Formula; Symmetry; System; observed; Functional; Remark; Result
PKU-5 (Al4B6O15); -; -; -; r2SCAN; -; E_f -2.9 eV atom⁻¹
Bi₃S₅; P1̄, triclinic; -; -; r²SCAN+rVV10; -; E_f -0.4 eV atom⁻¹
Cr₂CdTe₄; Fd3̄m, cubic; -; -; r²SCAN+rVV10; -; volume per atom 28 Å^3/atom
Fe₅BiBa₄O₁₃; P6₃mc, hexagonal; (101̄0) slab; -; r2SCAN; perhaps lowered by a distortion; γ_surf 0.8 J m-2
HfO2; P21/m; -; HfO2 (phase not stated): formation enthalpy = -1145 kJ/mol (298 K); r²SCAN+U; -; E_f -3.9 eV atom⁻¹
Ir₂S₃; Pbcn, orthorhombic; -; -; r²SCAN+rVV10; -; net magnetic moment μ 0.0 Bohr magnetons per atom
MnLa₂SrO₆; Cc, monoclinic; -; -; r²SCAN+U; -; "largest site-resolved magnetic moment 2.63 μ_B; spontaneous magnetization 0.00 T; FM stabilisation energy against the most favourable competing order -2 meV per magnetic atom"
Sc₂FeCuO₆; Pmmn, orthorhombic; -; -; r²SCAN+U; -; "largest site-resolved magnetic moment 3.91 μ_B; spontaneous magnetization 0.00 T; FM stabilisation energy against the most favourable competing order -119.1 meV per magnetic atom"
Au₃Mn₂Sb₃; P1̄, triclinic; -; -; r²SCAN+rVV10; -; "ρ_calc 10.12 g cm⁻³; ΔE vs. competing phases 40 meV/atom; E_coh 3.50 eV atom⁻¹; density of states at the Fermi level 0.27 per eV per atom"
LaBaO₂; P2/m, monoclinic; -; -; r2SCAN; -; E_f -2.9 eV atom⁻¹
Fe2CuAuP2; P4mm; -; -; r²SCAN+rVV10; -; net magnetic moment μ 0.0 Bohr magnetons per atom
Sc2B; P63/mmc; -; -; r2SCAN; -; E_f -0.4 eV atom⁻¹
In2Zr3TiS8; R-3m; (0001) surface; -; r2SCAN; -; γ_surf 0.1 J m-2
VTaC; P3m1, trigonal; -; -; r2SCAN; -; compression modulus 250 GPa
TiIn₂CaO₆; Pca2₁, orthorhombic; -; -; r2SCAN; -; theoretical lowest direct bandgap 3.14 eV
NaCa2Ni2O6; C2/c; -; -; r²SCAN+U; -; net magnetic moment μ 0.0 Bohr magnetons per atom